DFT results

* cubic PaCo5 [F-43m]: r2SCAN ΔH_f 0.0 eV/atom